## perovskite CaHfO3, (110) film at 0% biaxial strain, space group P-1
DFT (LDA) results
remark: not checked against measurements
theoretical bandgap energy: 4.36 eV